Simulation summary

formula & symmetry & system & functional & remark & result & experiment \\
\hline
trigonal K$_2$NaRhH$_6$ & P$\bar{3}$m1, no. 164 & Ba-on-K substitution (Ba$_{K}$), 1 out of 12 & DFT-PBEsol & - & substitution energy -0.18 eV & - \\
monoclinic Ga$_2$Al$_2$PSb$_3$ & Cm, no. 8 & - & PET-MAD-S 1.6 (machine-learned potential) & without LO-TO splitting & highest phonon wavenumber at q = 0 (without LO–TO splitting) 355 cm^-1 & - \\
orthorhombic Ca$_2$PF & Pmmn, no. 59 & - & optB88-vdW & - & calculated band gap E$_g$ 1.15 eV & - \\
rhombohedral NaGdSe$_2$ (11$\bar{2}$0) & R$\bar{3}$m, no. 166 & 4.1 Å thick film & DFT-r2SCAN & - & E$_{vac}$ − E$_{CBM}$ 2.76 eV & - \\
rhombohedral La$_2$CoCrO$_6$ & R$\bar{3}$, no. 148 & neutral La vacancy (V$_{La}$), 40-atom host supercell & SOGGA & - & calculated occupied-unoccupied gap 0.000 eV & - \\
Al4 Co1 Cu2 Rh1 & Cmm2, orthorhombic & - & DFT (LDA) & - & calculated band gap E$_g$ 0.00 eV & - \\
monoclinic CaPd$_6$Cu$_6$ & C2/m, no. 12 & neutral Cu vacancy (V$_{Cu}$) (site 2 of 2), 26-atom host supercell & HSE03 & - & near-Fermi-level density of states (DOS, window half-width ≈ 0.4 eV) 0.245 states/eV per atom & - \\
tetragonal CsCuF$_3$ (101) & P4/mbm, no. 127 & 11.7 Å thick film & DFT-PBEsol & doubtful & electron work function 5.43 eV & - \\
MnP-type PdSn & - & - & DFT-HSE06 & - & calculated band gap E$_g$ 0.00 eV & band gap = 0 eV (B31, a metal, no gap) \\
rhombohedral Ga$_4$AlP$_3$As$_2$ (11$\bar{2}$0) & R3m, no. 160 & 3.9 Å thick film & optB88-vdW & doubtful: it includes the strain energy of another functional's geometry & E$_{surf}$ 0.70 J/m^2 & - \\
Mn5Si3-type Y$_5$Si$_3$ & - & K-on-Y substitution (K$_{Y}$) (15-fold site), 1 out of 20 & PET-OMAD-S (machine-learned potential) & - & substitution energy 2.51 eV & - \\
orthorhombic SrCuO$_2$ & Cmcm, no. 63 & Sn-on-Cu substitution (Sn$_{Cu}$), 1 out of 8 & DFT-r2SCAN & - & near-Fermi-level density of states (DOS, window half-width ≈ 0.4 eV) 0.231 states/eV per atom & - \\
hexagonal Sr$_6$RhSb$_2$ (10$\bar{1}$0) & P$\bar{6}$2m, no. 189 & 22.5 Å thick film & r2SCAN+SOC & - & near-Fermi-level density of states (DOS, window half-width ≈ 0.2 eV) 0.575 states/eV per atom & - \\
orthorhombic MgNiO$_3$ (001) & Pnma, no. 62 & 9.7 Å thick film & vdW-DF3-opt1 & - & VBM depth below vacuum 6.20 eV & - \\
orthorhombic NbW$_3$C$_4$ & Fmm2, no. 42 & - & DFT-HSE06 & doubtful: it includes the strain energy of another functional's geometry & E$_{form}$ -0.20 eV per atom & - \\
WMoIrAg & - & (001)-cut slab, about 10 Å thick, orientation given in the ordered crystal's axes, with ruthenium in place of the outermost molybdenum & DFT-PBEsol & - & ⟨d$_{NN}$⟩ 2.629 Å; thickness d from the bottommost to the topmost atom 7.526 Å; distance from a substituted site to the nearest host atom in the film 2.570 Å & - \\